Simulation summary

Formula; Symmetry; System; Theory; Average nearest-neighbor distance around Ta (CN = 16) [angstrom]; Average nearest-neighbor distance around Nb (CN = 16) [angstrom]
TaNbCo3Ru; P2/c; 2 + 2 superlattice; DFT-PBEsol; 2.837; 2.842